Calculated properties

compound, symmetry, case, method, remark, E_f [eV]
Y2ScGaN, P4/mmm, "neutral gallium-on-scandium antisite (GaSc), 30 atoms per supercell, pure elements as reference", DFT-PBEsol, -, 1.78
Ga5Al2As5Sb2, Cm, "neutral vacancy on the arsenic sublattice (VAs) (site 4 of 5), 42 atoms per supercell, pure elements as reference", DFT (LDA), doubtful: it includes the strain energy of another functional's geometry, 3.29
PdZn2F6, P-31m, "neutral native palladium interstitial (Pd_i), 27 atoms per supercell, pure elements as reference", DFT-PBEsol, "doubtful: a missing or small moment may come from starting with too little spin, or none", 1.89
Nb2AsP, P1, "neutral Nb vacancy (site 1 of 4), 24-atom cell, from the pure elements", DFT (r2SCAN), -, 4.19
SnSSe, C2, "neutral selenium-on-sulfur antisite (SeS), 36 atoms per supercell, pure elements as reference", hybrid DFT (HSE06), doubtful: it includes the strain energy of another functional's geometry, 0.06
HfZrS3Te, P2/m, "neutral sulfur-on-tellurium antisite (STe), 24 atoms per supercell, pure elements as reference", SOGGA, doubtful: it includes the strain energy of another functional's geometry, -1.12
La4RuGa2, P1, "neutral Ru-on-La antisite (site 4 of 8), 28-atom cell, from the pure elements", DFT (r2SCAN), doubtful: it includes the strain energy of another functional's geometry, 1.24
CsGdS2, R-3m, "neutral vacancy on the gadolinium sublattice (VGd), 28 atoms per supercell, pure elements as reference", hybrid DFT (HSE06), doubtful: it includes the strain energy of another functional's geometry, 11.13